- cubic FeNi (Pm-3m, #221): PBEsol a 2.807 angstrom, density 8.595 g/cc, average distance from each atom to its closest neighbor 2.431 angstrom; vs experiment: FeNi (tetrataenite, P4/mmm): density 8.275 g/cm³ (calculated from cell)
- h-boron nitride, at 2 GPa: r²SCAN+rVV10 a 2.497 angstrom, c 6.282 angstrom, density 2.430 g/cc, average distance from each atom to its closest neighbor 1.442 angstrom, shortest B–neighbor distance in the first coordination shell 1.442 angstrom, largest B–ligand distance in the first coordination shell 1.442 angstrom; vs experiment: BN (hexagonal, P63/mmc) at ambient pressure: a = 2.5, c = 6.65 Å, density 2.2 g/cm³